The reaction SiH2Cl* → SiH2* + Cl* (decomposition of an adsorbed fragment; the group's Cl moves to a surface Ge atom that is three or more bonds from its site, and its Si atom bonds to a surface Ge atom that is two bonds from its site) at the two atoms of one dimer (Ge-SiH2Cl and Ge-Cl) on otherwise clean germanium(001)-2×1, strained by −1.5% in-plane (surface cell area 2.48 nm²) was studied in r2SCAN+rVV10 (remark: the reference surface relaxed to a lower form), where its ΔZPE‡ equals -0.05 eV.
Within r2SCAN+rVV10, the reaction O-Zr(NMe2)3* + H2S → O-Zr(NMe2)2(SH)* + HNMe2 (co-reactant's ligand exchange; following O-H* + Zr(NMe2)4 → O-Zr(NMe2)3* + HNMe2; the grafted Zr is bonded to one O and one OH of the surface) on (101)-oriented alpha-cristobalite SiO2 with a silanol number of 4.9 OH/nm2 (all single silanols) (1.63 nm² surface cell) (remark: the starting surface has a lower form) is found to have an E_HOMO (slab, vs. vacuum, before reaction) of -4.99 eV, a vacuum-referenced LUMO level of the slab prior to the reaction of -1.20 eV and a surface-normal dipole of the simulation cell at the TS minus that of the surface before reaction (positive outwards) of 0.20 e Å.
Within LC-ωPBE-D3(BJ)/SMD//B3LYP-D4, the Si-N cleavage reaction in silicon nitride wet etching by aqueous OH⁻ (model cluster SiF3-N(SiH3)2) (associative pathway, 6 additional explicit waters, etchant concentration 1 mol/L) (remark: this method missed its lab check) is found to have a Gibbs free energy of the reactant complex relative to the separated reactants at 25 °C of 33.5 kJ mol⁻¹, a ΔG(INT1, adduct) at 25 °C relative to separated reactants of -74.6 kJ mol⁻¹, a relative free energy at 25 °C of the adduct formed as the second intermediate, with the sum of the isolated reactants set to zero of -37.5 kJ mol⁻¹, a Gibbs free energy of TS3 (3 H transfers) relative to the separated reactants at 25 °C of -5.7 kJ mol⁻¹, a free energy of adduct intermediate IM3 with respect to the isolated reactants at 25 °C of -62.7 kJ mol⁻¹ and a G(product complex) − G(separated reactants) at 25 °C of -96.7 kJ mol⁻¹.
Within r2SCAN, zinc diffusion via vacancies in orthorhombic Mo2C (Pbcn, orthorhombic) (Mo-site substitution plus Mo vacancy, a < c < b cell convention) (remark: this method missed its lab check) is found to have an activation energy of diffusion at a fixed vacancy concentration of 2.50 eV.
a lone Ta atom adsorbed on Cu(100) with both in-plane lattice constants expanded by 1.5% was studied in r2SCAN+rVV10 (remark: this method missed its lab check on metal adatoms; functionals disagree on its spin), where its adsorption energy relative to the free atom (negative = bound) equals -4.633 eV.
The (7 7 -1) face of cubic Rh (Fm-3m, cubic) (unreconstructed (110) vicinal) was studied in LDA on rescaled PBEsol geometries (remark: not checked against measurements), where its WF equals 5.03 eV.
Within r2SCAN+rVV10, a shorted capacitor of wurtzite AlN (0001) between Ti-ended TiN(111) electrodes (8 cation planes thick, rock-salt TiN strained to fit the film, abrupt single-domain model, with 1/3 N removed for each outermost cation at its top interface, polarized away from the top interface) (remark: not checked against measurements) is found to have a polarisation along the film normal at mid-thickness as a proportion of its bulk value of 102 %.
Within r2SCAN+rVV10, the reaction O-H* + Si2Cl6 → O-Si(SiCl3)Cl2* + HCl (first ligand exchange; SiCl3 = trichlorosilyl) on amorphous HfO2 with a surface OH density of 6.7 nm⁻² (1.19 nm² surface cell) (remark: one patch of a glass that a learned potential made; other bonds change too) is found to have a ΔZPVE from isolated reactants to isolated products of -0.11 eV.
Within r2SCAN with semicore states, an O atom (bonded to 2 Ga at 1.83 to 1.84 Å) in gallium zinc oxide (amorphous, 5 Ga per 1 Zn) (non-defective cell, melt-quench realization 3) (remark: such values missed their lab check; a learned potential made the glass) is found to have a C_Q(¹⁷O) of 4.35 MHz.
Within PBEsol ΔSCF on r2SCAN+rVV10 geometries, an F atom (bonded to B) of intact adsorbed BF3 on hydroxyl-terminated wurtzite ZnO(0001) with bridging OH at a surface density of 5.6 nm⁻² (areal coverage of 0.92 per square nanometer) (remark: its lab check passed, but had no case like this; the slab has an unscreened polarization field; the slab's own field lowers the top's lines by roughly 0.2 eV against the substrate's; a bond of the surface opens) is found to have a F 1s binding energy (referenced to the vacuum level of the adsorbate-free surface, calibrated to one measured line) of 689.18 eV.
the elementary step H2O* → OH* + H* over Mo(110) in the presence of 1.7 adsorbed PhEt molecules per nm² (1.75 nm² cell, PhEt: ethylbenzene) was studied in RPBE//rev-vdW-DF2 (remark: the search may have missed a lower arrangement of the layer), where its E_TS − E_IS, with the adsorbed reactant as initial state equals 0.75 eV and its activation energy of the reverse reaction from the separately adsorbed products equals 1.77 eV.
Within transition-state theory with Eckart tunneling on PW6B95-D3(BJ)//ωB97X-D3(BJ), the gas-phase ligand exchange RhCl(CO)2 + GeH4 → RhH(CO)2 + GeH3Cl (remark: not checked against measurements; overstated, as the saddle lies below the reactants) is found to have a log₁₀ of the rate coefficient in cm³ molecule⁻¹ s⁻¹ at 100 °C in the high-pressure limit of -10.8, a log₁₀ of the rate coefficient in cm³ molecule⁻¹ s⁻¹ at 200 °C in the high-pressure limit of -10.7, a log₁₀ of the rate coefficient in cm³ molecule⁻¹ s⁻¹ at 300 °C in the high-pressure limit of -11.0 and a log₁₀ of the rate coefficient in cm³ molecule⁻¹ s⁻¹ at 400 °C in the high-pressure limit of -11.3.
Within LAK on r2SCAN geometries, a Ga atom (bonded to 4 O; 3.54 Å from the defect) at an O vacancy holding one H (charge -1; as H on metal; the missing O was bonded to 3 Ga; nearest metals Ga at 1.7 Å, Ga at 1.7 Å, Ga at 1.7 Å, Ga at 3.5 Å and Ga at 3.7 Å) in amorphous mixed oxide of indium, gallium and zinc in the atomic proportions 1:4:1 (remark: such values missed their lab check; a learned potential made the glass; metals trap two of the electrons, and in HSE06 such forms are almost never as stable as charge +1) is found to have a ⁷¹Ga quadrupole coupling constant (C_Q) of -20.8 MHz.
A substitutional niobium impurity at the silicon site in 4H-SiC (4H polytype, charge -1, spin 1, on the quasi-cubic site of Si, about C3v symmetry, nucleus: Nb with 5 C at 2.08 to 2.78 Å, part of the defect and with the most spin) was studied in HSE06 (remark: transition-metal guests' couplings missed their lab check; much of the isotropic part may be the PAW potential's error; the PAW potential put a test molecule's isotropic part far off; the orbital term is left out, and may be large), where its isotropic HFCC of niobium-93 equals -135 MHz.
Within HSE06 on r2SCAN geometries, the F-43m ZnSe host with phosphorus incorporated at 3.12% of the selenium lattice positions (6.9×10²⁰ cm⁻³) (periodically doped with neutral impurities, r2SCAN cell parameters from before doping, excluding SOC) (remark: this method missed its lab check) is found to have an upward shift of the absorption onset energy of 0.183 eV, an optical effective mass of holes m*_opt of 0.679 m₀ and a Drude plasma frequency of 1.18 eV.
Sn on In's site next to interstitial O in bixbyite In2O3 (Ia-3) (charge 0, spin 1/2, on the In site with 6 O at a mean 2.19 Å, about C1 symmetry) was studied in PBEsol on HSE06 geometries (remark: this charge is never the stable one), where its net unpaired spin on all indium atoms combined equals 0.00 electrons, its net unpaired spin on all oxygen atoms combined equals 1.00 electrons and its net unpaired spin on all tin atoms combined equals -0.01 electrons.
An O atom (bonded to C and Ti; one of 2 alike) of intact adsorbed Ti(OiPr)4 on amorphous Al2O3 with 7.2 OH per nm² (coverage 0.45 per nm²) was studied in HSE06 ΔSCF on r2SCAN+rVV10 geometries (remark: its lab check passed, but had no case like this; one small patch, and a learned potential made the glass; the surface is metastable, as it has a lower form; a bond of the surface opens), where its O 1s binding energy (referenced to the vacuum level of the adsorbate-free surface, calibrated to one measured line) equals 536.73 eV and its XPS chemical shift of O 1s from the substrate component equals 0.74 eV.
Within ωB97M-V/C-PCM//B3LYP-D4 with no outer waters and a literature proton hydration energy, the aqueous equilibrium [Sr(C2H4NO2)(H2O)7]⁺ ⇌ [Sr(C2H4NO2)(OH)(H2O)6] + H⁺ (ligand, in any protonation state: glycinate) (remark: the same calculation in ωB97M-V/SMD missed its lab check) is found to have an ionisation constant pKa at 25 °C of 16.4.
the reaction Ru(chd)(CO)3* → Ru(cyclo[CH2CHCHCHCHCH])(CO)3* + H* on Ru(10-15) precovered with 1.2 chd per nm² (1.69 nm² cell, chd: 1,3-cyclohexadiene) was studied in harmonic transition-state theory on r2SCAN+rVV10//rev-vdW-DF2 (remark: the same calculation in rev-vdW-DF2 missed its lab check on clean surfaces' barriers; an adsorbed state may be short-lived; no saddle, as the path falls straight to the products; may be too fast, as any rise to the separated fragments isn't counted), where its base-10 logarithm of the forward reaction rate constant in s⁻¹ at 200 °C equals 12.5, its base-10 logarithm of the forward reaction rate constant in s⁻¹ at 300 °C equals 12.6 and its base-10 logarithm of the forward reaction rate constant in s⁻¹ at 400 °C equals 12.7.
A random distribution of Ga on the Al sublattice of tetragonal CuAl2 (I4/mcm, tetragonal) (c = 24.8/100 per lattice site, or 37% relative to Al sites only) was studied in LDA on PBEsol geometries, where its electronic density of states at the Fermi energy, N(E_F) equals 0.31 states/(eV atom).
Within PBEsol on HSE06 geometries, rhodium in an interstitial position in diamond cubic Si (Fd-3m, cubic) (charge +1, spin 1, about Td symmetry, nucleus: Si with 4 Si at 2.33 to 2.35 Å, 4.82 Å from the atom with the most spin, mean of 4 alike) (remark: not a gapped ground state in this method) is found to have a Voronoi spin population of the atom of 0.007 electrons.
Within B3LYP-D4/C-PCM, intermediate, acid hydrolysis of Si-O in Si(OH)3-OSi(OH)3 by H3O⁺ (aq), SiO2 cluster model (6 further explicit waters, etchant at 1 mol/L, associative path; at this point: adduct) is found to have an interatomic distance r(Si-O) for the bond to the departing group of 1.650 Å.
cubic CuI (F-43m, cubic) (sheared along [1-10] on (111), cell otherwise free to relax) was studied in r2SCAN (remark: not checked against measurements; another distortion may set in much earlier), where its critical engineering shear strain at the stress peak equals 42 %.
Within DD-PBE0 on HSE06 geometries, a substitutional tantalum impurity at the hafnium site paired with a substitutional yttrium impurity at the hafnium site in ordered Hf0.5Zr0.5O2 (Pc, monoclinic) (polar orthorhombic phase, Hf and Zr in alternate (001) planes, charge +1, spin 1/2, about C1 symmetry, nucleus: Ta with 7 O at 1.93 to 2.20 Å, part of the defect, 4.32 Å from the atom with the most spin) (remark: transition-metal guests' couplings missed their lab check; a lower, rearranged state exists; the isotropic part lacks core polarization) is found to have an A_dip(¹⁸¹Ta) (A∥ = A_iso + 2A_dip) of 0.38 MHz.
Within ωB97X-D3(BJ), the gas-phase ligand exchange Pt(CH3)3Cp + Si2H6 → PtH(CH3)2Cp + CH3SiH2SiH3 is found to have a first reactant's reacting Pt–C bond length of 2.05 Å, a Mayer's bond order for the reacting platinum-carbon bond in the first-listed reactant of 0.94, a Pt partial charge in the first reactant (Hirshfeld scheme) of 0.49 e, a R_Si–H (reacting bond in reactant 2) of 1.49 Å, a Mayer bond index for the Si-H bond that reacts in the second reactant of 0.95 and a q_Hirshfeld(Si) at the reaction site in reactant 2 of 0.2 e.
HF adsorbed on the Co/Si-terminated CoSi2(110) surface was studied in r2SCAN+rVV10//rev-vdW-DF2 (remark: the same calculation in rev-vdW-DF2 missed its lab check on binding energies), where its adsorption free energy in the harmonic approximation at 200 °C and 10 Pa equals 0.63 eV, its adsorption free energy in the harmonic approximation at 300 °C and 10 Pa equals 0.82 eV and its adsorption free energy in the harmonic approximation at 400 °C and 10 Pa equals 1.00 eV.
Within r2SCAN + harmonic transition-state theory, interstitial helium diffusion in cubic W (Pm-3n, cubic) (remark: not checked against measurements; rough, as the barrier is comparable to kT; most of the impurity would be trapped at vacancies, so a measured diffusivity would be lower) is found to have a log₁₀[D(100 °C)/(m² s⁻¹)] of -8.4, a log₁₀[D(400 °C)/(m² s⁻¹)] of -7.8, a log₁₀[D(800 °C)/(m² s⁻¹)] of -7.6, an activation energy for diffusion from the Arrhenius slope at 400 °C of 0.09 eV and a common logarithm of the diffusion frequency factor D₀ in m²/s at 400 °C of -7.1.
Within HSE06, a substitutional osmium impurity at the gallium site in wurtzite GaN (P6_3mc, hexagonal) (charge +2, spin 1/2, about Cs symmetry, nucleus: N with 1 Os at 1.96 Å and 3 Ga at 2.01 to 2.03 Å, 1.96 Å from the atom with the most spin) is found to have an isotropic hyperfine parameter A_iso of ¹⁴N of 0.19 MHz, an axial part b of the ¹⁴N hyperfine interaction (A∥ = a_iso + 2b) of 3.64 MHz, a ¹⁴N NQCC of 1.69 MHz, an EFG asymmetry (V_xx − V_yy)/V_zz of 0.76, a Voronoi spin population of the atom of 0.055 electrons and a local s-channel spin population (PAW-sphere projection) of 0.001 electrons.
Within optB86b-vdW on r2SCAN geometries, yttrium impurity atoms dissolved in orthorhombic TiSi2 (Cmcm, orthorhombic) (chemical potentials bounded by the elemental phases or spontaneous vacancy formation, competing compounds not considered) (remark: the same calculation in r2SCAN missed its lab check; this route is in doubt) is found to have a Ti-rich equilibrium activation enthalpy of diffusion via V_Ti, with its most stable site as the zero of energy of 8.14 eV and a Si-rich equilibrium activation enthalpy of diffusion via V_Ti, with its most stable site as the zero of energy of 6.45 eV.
Within PBEsol, interstitial Ni in rutile SnO2 (P42/mnm) (charge +2, 2 unpaired electrons) is found to have an on-site force constant of Ni along the softest direction of 6.9 eV/Å², an intermediate principal on-site spring constant k_mid of nickel of 12.4 eV/Å² and a maximum principal value of the onsite force-constant tensor Φ_ii of the nickel atom of 30.5 eV/Å².
The etch step (*GeF)(*Si)2SiF + H(g) → (*Si)2SiHF + *GeF• (H• breaking the Si-Ge dimer bond, from the Si side) on fluorine-passivated Si0.5Ge0.5(100)-2×1 surface with a single F bonded to every dimer atom (at a site with one Si that starts bonded to F at 1.60, Si at 2.35, Si at 2.36 and Ge at 2.47 Å, whose 2.47 Å bond breaks, 1.22 nm² cell) was studied in r2SCAN+rVV10 (remark: its k-points omit Γ, so the gap may be too wide; one random arrangement of the alloy), where its HOMO level of the slab before the etch step (E_vac = 0) equals -7.05 eV and its E_LUMO − E_vac of the slab before reaction equals -5.64 eV.
Within LAK on r2SCAN geometries, an O atom (bonded to 3 In and 1 Zn at 2.03 to 2.21 Å) in amorphous In-Ga-Zn oxide (In:Ga:Zn = 5:1:6) (defect-free, quenched sample 5) (remark: such values missed their lab check; a learned potential made the glass) is found to have a C_Q(¹⁷O) of -2.06 MHz.